Computed values

formula, symmetry, case, functional, remark, result
Ti₂MgTe₄, Fd3̄m, -, r2SCAN+rVV10, -, volume 29.1 Å³ per atom
Co₂ClF₃, P1̄, -, r2SCAN+U+rVV10, -, largest atomic moment 2.65 μB; magnetisation 0.21 T; lead of parallel spins over the best other order -8 meV per magnetic atom
AuRh₅C₄, P3, -, r²SCAN, -, energy of formation 0.08 eV per atom
Mn₂PrSi₂, I4/mmm, (001) surface plane, r²SCAN, -, work function 2.41 eV
Ag₂Sr₂O₃, I4/mmm, -, r²SCAN, -, net moment 0.00 μB per atom
Ru₃U₂CoMg₃SbO₂₀, Cmm2, -, r²SCAN, the magnetic order is undecided, largest atomic moment 1.36 μB; magnetisation 0.07 T
ordered Co₂Ge₀.₅Si₀.₅, Pmn2₁, -, r²SCAN, -, volume 10.9 Å³ per atom
Sn₃Pd₄Mn₅, I4/mmm, -, r²SCAN, -, shear modulus 26 GPa; Young's modulus 73 GPa
LiCo2Ge, Fm-3m, -, r²SCAN, -, bulk modulus 131 GPa
W₂TiO₇, P2₁/c, -, r2SCAN+U+rVV10, -, energy of formation -2.46 eV per atom
Y2VMoO6, P21/c, -, r2SCAN+U, -, bulk modulus 178 GPa
ZrNbWN5, C2/m, -, r²SCAN, -, density 6.78 g/cm³; cohesive energy 6.49 eV/atom